Calculated properties

WC gives Hg2O [Pn-3m] a formation enthalpy of 0.17 eV atom⁻¹.